According to ωB97X-D3(BJ), gaseous W(CO)4 (name: tetracarbonyltungsten) has a net atomic charge of tungsten in the Hirshfeld scheme of 0.29 e, a lowest Hirshfeld charge on any carbonyl ligand of -0.12 e and a most positive carbonyl ligand charge (Hirshfeld) of -0.03 e.
According to PBE0-D3(BJ)//ωB97X-D3(BJ), the gas-phase dissociative ionization e⁻ + BH(NEt2) → BH + NEt2⁺ (rearranged) + 2 e⁻ (remark: not checked against measurements) has an Eth (thermochemical, 0 K) of 10.00 eV.
At the RPBE level, Cl at the Ir(111)/β-Si3N4(0001) coincidence interface (interfacial solute density of one atom per 1.60 nm², 25:3 surface cells in coincidence at 30°, Si3N4 side strained by 3.2% and 3.2%) (remark: not checked against measurements; an idealized interface, with no sites tried inside the Si3N4) shows an energy change on moving the solute from a substitutional site in bulk Ir to the most stable segregation site of -3.77 eV.
At the r2SCAN+rVV10//rev-vdW-DF2 level, the reaction CNH2* → NH2* + C* on Si-terminated ZrSi2(021) (axes c < a < b) (remark: the same calculation in rev-vdW-DF2 missed its lab check) shows an energy barrier for the surface reaction from the adsorbed initial state of 0.51 eV.
At the r2SCAN with half a core hole level, an O atom (neighbours Zn at 2.00 Å (which has 4 O), Ga at 2.01 Å (5 O), In at 2.06 Å (6 O), In at 2.26 Å (5 O)) in InGaZnO4 quenched into the amorphous state at 270 K ps⁻¹ (no defects, quench no. 3, restructured to lower energy, spectral broadening 1 eV, energy calibration based on the experimental peak position of ZnO) (remark: such values missed their lab check; a learned potential made the glass) shows an O K-edge absorption onset at a cross section of 0.25 Mb of 531.72 eV, a normalized first moment of the O K-edge XAS spectrum over 528–548 eV of 539.09 eV, an O K-edge XAS peak position (1st of 4 peaks) of 533.2 eV, an O K-edge absorption peak energy (2nd of 4 peaks) of 535.0 eV, an O K-edge XANES peak position (peak 3 of 4) of 540.8 eV and a X-ray absorption peak energy Ep (O K edge, 4th of 4 peaks) of 545.1 eV.
According to transition-state theory on rev-vdW-DF2//r2SCAN+rVV10, (dimethylamino)trimethylsilane adsorbed on Cu(100), with half a layer of Cl in fourfold hollows (c(2×2)) (1.01 nm² slab cell, gas phase at 10 Pa) (remark: not checked against measurements) has a log₁₀ of the equilibrium fractional surface coverage of the undissociated molecule at 250 °C, reactions excluded of -8.2.
According to HSE, a Ge interstitial in zinc-blende Si0.5Ge0.5 (an ordered alloy, charge +1, spin 1/2, about Cs symmetry, nucleus: Si with 2 Si at 2.44 Å and 4 Ge at 2.47 to 2.62 Å, part of the defect and with the most spin) (remark: this charge is never the stable one; the isotropic part lacks core polarization) has a weakest principal silicon-29 hyperfine coupling of -72.5 MHz, a ²⁹Si hyperfine parameter A2 (principal values ordered by magnitude) of -72.7 MHz and a silicon-29 hyperfine interaction along the principal axis of strongest coupling of -184 MHz.
At the rev-vdW-DF2 level, an overlayer of CO on Si-terminated Mo3Si(110) (surface cell area 1.35 nm²) shows a Φ at 0.7 adsorbates per nm² of 4.89 eV, an average Bader charge per adsorbate at a coverage of 0.7 nm⁻² of -0.33 e, a Φ at 3.0 adsorbates per nm² of 5.27 eV, an average Bader charge per adsorbate at a coverage of 3.0 nm⁻² of -0.31 e, a Φ at 5.9 adsorbates per nm² of 5.59 eV and an average Bader charge per adsorbate at a coverage of 5.9 nm⁻² of -0.30 e.
According to a mean-field microkinetic model on rev-vdW-DF2 (worse than guessing on published processes), [RhCl(PF3)2]2 + O3 + H2 thermal ALD of Rh on an Rh(211) substrate, reactants dosed in the order listed (doses: 10 Pa for 2 s then 100 Pa for 10 s then 100 Pa for 10 s, with 5 s purges) (remark: this model missed its lab check; every site acts as a step edge in the model; by-products leave only because the model's crowding weakens their binding; self-limited growth) has a net growth per cycle (GPC) of Rh at 100 °C of 5.1 atoms/nm², a net growth per cycle (GPC) of Rh at 200 °C of 5.4 atoms/nm² and a net growth per cycle (GPC) of Rh at 300 °C of 8.7 atoms/nm².
According to DD-PBE0 on r2SCAN geometries, an extra Li atom in densified amorphous SiO2 (charge q = +1, EF − E_VBM = Eg/2, mean of the per-cell minimum-energy sites) (remark: not checked against measurements; the glass is a bond-switching model) has a solution energy relative to an isolated Li atom of -4.01 eV.
At the RPBE//rev-vdW-DF2 level, atomic I adsorbed on Si-terminated PtSi(011) (axes b < a < c) precovered with 6.3 Cl per nm² (surface cell area 1.58 nm²) (remark: the same calculation in rev-vdW-DF2 missed its lab check on clean surfaces; the surface itself rearranges) shows a chemisorption or physisorption energy (negative if bound) of -0.74 eV and a change in E_ads with respect to the pristine surface (positive = less strongly bound) of 1.58 eV.
According to r²SCAN, cubic tantalum in Im-3m ((112)[-1-11] shear at a constant hydrostatic pressure of 8 GPa, other stress components relaxed, stress and strain relative to the hydrostatic state) has a ρv² of the slowest elastic wave under 10.5% shear strain of 30.8 GPa and a ρv² of the slowest elastic wave under 14% shear strain of 19.9 GPa.
At the r2SCAN+rVV10 on rescaled rev-vdW-DF2 geometries level, Ge in place of one Ni atom 0.7 Å below the Si-terminated NiSi2(111) surface (Ge relaxes off the site) (remark: the same calculation in rev-vdW-DF2 missed its lab check on pure metals) shows a reaction energy for substituting Ge for Ni, consuming solid Ge and forming ferromagnetic solid Ni of 1.99 eV and a segregation energy ΔE_seg referenced to a like site 3.8 Å beneath the surface (negative values favour this site) of -2.43 eV.
According to r2SCAN on HSE06 geometries, the Fe interstitial in β-silicon nitride (charge 0, spin 1, about S6 symmetry, nucleus: Si with 4 N at 1.73 to 1.74 Å, 5.76 Å from the atom with the most spin, mean of 6 alike) (remark: the isotropic part lacks core polarization) has a ²⁹Si isotropic hyperfine coupling constant of 0.54 MHz and a ²⁹Si dipolar hyperfine coupling T (A∥ = a_iso + 2T) of -0.09 MHz.
At the HSE06 ΔSCF on r2SCAN+rVV10 geometries level, a Cl atom (in ClHf; bonded to Hf) of the adsorbed product of the step O-H* + (O)2HfCl2* → (O)3HfCl* + HCl (earlier: HfCl4 binds at O-H and loses Cl as HCl, then the grafted group loses Cl as HCl to another O-H) on amorphous SiO2 surface with OH at an areal density of 4.1 nm⁻² (surface coverage 0.69 nm⁻²) (remark: its lab check passed, but had no case like this; one small patch, and a learned potential made the glass; the surface is metastable, as it has a lower form; the product may have lower forms) shows a Cl 2p3/2 binding energy (referenced to the vacuum level of the adsorbate-free surface, calibrated to one measured line) of 205.31 eV.
According to HSE06 on r2SCAN geometries, an O atom (bonded to 2 In and 1 Zn; 3.22 Å from the defect) at interstitial H (charge -1; as H on metal; nearest metals In at 1.8 Å, Zn at 2.2 Å, Zn at 2.5 Å, Zn at 3.2 Å and In at 3.3 Å) in amorphous In-Ga-Zn oxide (In:Ga:Zn = 5:1:6) (remark: such values missed their lab check; a learned potential made the glass; usually not the lowest form at this charge) has a ¹⁷O quadrupolar coupling constant C_Q of 3.31 MHz.
According to r²SCAN, lutetium-doped wurtzite GaN (8.33% of cation sites) ((0001) layer biaxially strained by -1%, one Ga44Lu4N48 quasirandom cell, no configurational averaging) (remark: not checked against measurements) has a thickness coupling coefficient kt² of 1.7 %.
At the PBEsol on r2SCAN+rVV10 geometries level, a shorted capacitor of polar (Pca21) Hf0.5Zr0.5O2 (001) between Mo(110) electrodes (10 cation planes thick, ordered alloy, bcc Mo strained to fit the film, abrupt single-domain model, polarization counted from cubic fluorite) (remark: the same calculation in r2SCAN+rVV10 missed its lab check; includes any change in the interface's bonding) shows a ΔφBn on switching P from pointing toward the electrode to pointing away from it of 0.19 eV.
According to RPBE ΔSCF on r2SCAN+rVV10 geometries, a W atom (in Cl4W; bonded to 4 Cl, and to Si and 2 Ni of the surface) of reacted WCl6 (split into Cl4W (on Ni and Si) and 2 × Cl (on Si)) on clean (010)-oriented NiSi surface (Pnma convention, b shorter than a and c) (surface coverage 0.89 nm⁻²) (remark: not checked against measurements; the thin slab distorts; the surface is metastable, as it has a lower form; other products may be lower; less sure for a transition metal in a compound) has a W 4f7/2 binding energy shift relative to W bonded to 6 Cl in gas-phase WCl6, with the work function of the adsorbate-free surface added of -5.90 eV.
At the r²SCAN level, the 180° ferroelectric domain wall parallel to (100) in the polar orthorhombic (Pca2_1) phase of ZrO2 (with the tetragonal pattern reversed and the polar layers in register, strained across the polar axis by +1.5% along a and 0% along b) (remark: not checked against measurements) shows a domain wall formation energy per unit area of 289.4 mJ/m², a DW motion barrier, whole wall one step, O crossing the cation plane of 21.1 mJ/m² and a ΔP across the domain wall (oxygen crossing the cation plane) of 139.7 μC cm⁻².
According to r2SCAN+rVV10, fluorinated wurtzite-type ZnO(10-10) (restructured, F-bearing) after a surface HF uptake of 3.0 molecules/nm² (1.34 nm² surface cell) (remark: a rebuilt layer, which a real surface needn't reach; from a provisional projection) has a mean ICOHP prior to modification of the retained back-bonds to F and O neighbours, for surface Zn later bound to 1 newly introduced F of -1.84 eV and an average ICOHP of intact back bonds to F and O after modification, for surface Zn bonded to 1 added F of -1.80 eV.
According to GGA-PBEsol, rutile TiO2 with 1 Y for Ti and 1 interstitial H in 8 formula units (lowest arrangement found, stress-free, space group P1) (remark: not checked against measurements) has a lowest zone-centre optical mode frequency (25-atom cell, LO–TO splitting neglected) of 51 cm⁻¹ and a maximum optical phonon frequency at Γ (25-atom cell, LO–TO splitting neglected) of 3300 cm⁻¹.
At the GGA-PBEsol level, epitaxial Cu strained to the in-plane lattice of Mo(110) (remark: the same calculation in r2SCAN+rVV10 missed its lab check on wetting) shows a formation energy per atom of monolayer 1 relative to the unstrained bulk metal (negative = wetting) of -0.20 eV, an energy per atom to add ML 2, referenced to strain-free bulk metal of 0.14 eV, an energy per atom to add ML 3, referenced to strain-free bulk metal of 0.18 eV, a change in surface energy on adding the first monolayer, relative to the bulk metal of -0.46 J m⁻², a cohesive energy per atom of the first monolayer on the substrate, including film–substrate bonding, vs. free atoms (positive = bound) of 4.27 eV and an energy of the substrate-capped first monolayer relative to the uncapped overlayer, per film atom of 1.09 eV.
At the PBE0-D3(BJ)/SMD//B3LYP-D4 level, the aqueous cleavage of the Ge-O bond of GeCl2(OH)-OGeH3 (a cluster model of GeO2) by HCl (3 further explicit waters, etchant at 1 mol/L, its parts already together, associative path) (remark: this method missed its lab check; the change with temperature is unreliable) shows a log10 k (Eyring, per bond, k in s⁻¹, 80 °C, 1 M preassociated etchant) of 4.9.